Within r2SCAN, ordered In₀.₇₅Ga₀.₂₅P in No. 215 (remark: without LO-TO splitting) is found to have a highest phonon wavenumber at q = 0 (without LO–TO splitting) of 335 cm^-1.
Bi₂O₅Ti in No. 36 was studied in r2SCAN, where its maximum longitudinal piezoelectric coefficient e33* equals 2.12 C/m², its longitudinal piezoelectric d constant maximised over direction equals 25.3 pC/N, its largest shear piezoelectric strain coefficient equals 22.3 pC/N, its abs(dh) equals 45.6 pC/N, its largest longitudinal piezoelectric voltage constant equals 59.0 mV m/N and its maximum thickness-mode electromechanical coupling coefficient k_t² equals 13.6 %.